## YCuP2 (I-4m2)
HSE06 results
electronic DOS in a window of about ±0.2 eV centered on the Fermi energy: 0.167 states/eV per atom